{"compound": "single Zn atom on freestanding 1H-WSe2 monolayer with an Se divacancy formed by removing the top and bottom Se atoms of one column", "system": "where it lands", "method": "r²SCAN+rVV10", "remark": "this method missed its lab check", "perpendicular distance from the mid-plane of the sheet [angstrom]": 2.31}
{"compound": "a-SiO2 with an OH site density of 4.1 sites/nm²", "system": "reaction O-H* + HfCl4 → O-HfCl3* + HCl at a full inhibitor layer of 2,2,6,6-tetramethyl-3,5-heptanedione (enol) (bound by Hthd + OH* → C11H19O2* + H2O; 1.4 per nm²), less one molecule per cell,, 1.45 nm² cell, gas at 10 Pa", "method": "transition-state theory on rev-vdW-DF2//r²SCAN+rVV10", "remark": "not checked against measurements; one patch of a glass that a learned potential made; the slab has a lower form; with estimated vibrations", "log10(r_net / s⁻¹) per site at 150 °C, competing reactions neglected": 4.2, "log10(r_net / s⁻¹) per site at 250 °C, competing reactions neglected": 4.1, "log10(r_net / s⁻¹) per site at 350 °C, competing reactions neglected": 4.1}